trigonal magnesium cadmium phosphide MgCd2P2 (space group P-3m1) by PBEsol → cell volume per atom 20 Å^3/atom